- SrCaCu2As2 (space group P-3m1), (11-20) surface, 6.3 Å film: hybrid DFT (HSE06) computed Eg (direct) 0.830 eV
- tungsten aluminum germanide W2Al3Ge (space group Amm2): DFT-PBEsol formation energy 0.00 eV per atom
- ordered Cd0.5Hg0.25Zn0.25S (space group Pmm2), neutral point defect V_Cd, 32-atom cell, from the pure elements: DFT (r2SCAN) formation energy E_f 4.22 eV
- K2AsPH2 (space group P1): AM05 (remark: doubtful: it includes the strain energy of another functional's geometry) mixing energy relative to KPH and KAsH in the P1 structure 6.021 meV per atom
- Cd4AsSe2I(100) (space group I-42m), 6.2 Å film: DFT-PBEsol CBM depth below vacuum 3.84 eV
- Pt2HfS3Se3 (space group P3m1), point defect Bi_Se (site 2 of 3), 1 in 12: r2SCAN+rVV10 (remark: doubtful: the moment doesn't fit the electron count, so bands are partly filled on this k-mesh) total magnetization of the cell 0.778 Bohr magnetons, highest spin magnetic moment among all atomic sites 0.235 Bohr magnetons
- RbTaSBr4 (space group C2), neutral Br-on-S antisite, 28-atom cell: DFT (LDA) total magnetization of the cell 1 Bohr magnetons, highest spin magnetic moment among all atomic sites 0.491 Bohr magnetons
- BiHf4AsP2(11-20) (space group P-6m2), 3.7 Å film: hybrid DFT (HSE06) computed Eg 0.00 eV
- Nb8Ir intermetallic (space group I4/mmm), (100)-oriented surface, 19.4 Å film: r2SCAN+SOC surface energy γ 2.88 J/m2
- Sr4ZnIn intermetallic (space group P4/mmm), (110)-oriented surface, 11.2 Å film: DFT (r2SCAN) density of electronic states g(E) within roughly 0.2 eV on either side of the Fermi level 0.769 states/eV per atom
- Fe2Co3Ga intermetallic (space group P-3m1), (10-10)-oriented surface, 10.3 Å film: r2SCAN+rVV10 (remark: doubtful: it includes the strain energy of another functional's geometry) surface energy γ 2.97 J/m2
- strontium iron nitride Sr3FeN3 (space group P6_3/m), neutral point defect V_N, 28-atom cell, from the pure elements: SOGGA (remark: doubtful: it includes the strain energy of another functional's geometry) formation energy E_f 2.46 eV
- MgYNi2Ga2 intermetallic (space group P-3m1), (11-20)-oriented surface, 6.2 Å film: SevenNet-l3i5 (machine-learned potential) surface energy γ 0.99 J/m2
- ZnCu2SiS4 (space group Fmm2): MN12-SX computed Eg 2.58 eV; vs observed: ZnCu2SiS4 (β): optical gap = 3.2 eV (powder, approximate, absorption edge of α/β mixture, diffuse reflectance)
- calcium gold silicide Ca5AuSi2 (space group Fmmm), point defect Hf_Ca (site 2 of 3), 1 in 20: hybrid DFT (HSE06) substitutional energy 0.82 eV
- ScOBr, neutral point defect V_O in a sheet, 24-atom cell: HSE12 computed HOMO-LUMO energy gap ΔEHL 2.488 eV